compound; case; functional; remark; average phonon-defect scattering rate at 2 THz due to the mass difference only [ns⁻¹]; average phonon-defect scattering rate at 3 THz due to the mass difference only [ns⁻¹]; average phonon-defect scattering rate at 4 THz due to the mass difference only [ns⁻¹]; average phonon-defect scattering rate at 6 THz due to the mass difference only [ns⁻¹]; average phonon-defect scattering rate at 8 THz due to the mass difference only [ns⁻¹]; average phonon-defect scattering rate at 12 THz due to the mass difference only [ns⁻¹]
wurtzite AlN; Mg-for-Al substitution, charge -1, no free-carrier scattering, 1e20 defects/cm³; PBEsol (partly with r2SCAN force constants) + T-matrix and Boltzmann transport; the same calculation in r2SCAN missed its lab check on dopants that give free carriers; 0.0013; 0.0068; 0.023; 0.17; 0.94; 1.7